With DFT (PBEsol), we obtain for the NbOI₂-type NbOF₂ monolayer (in a form that is antipolar, with alternate rows of cells reversed, on the polar form's lattice) (remark: not checked against measurements) an energy referenced to the polar configuration of -3.7 meV per 8-atom cell.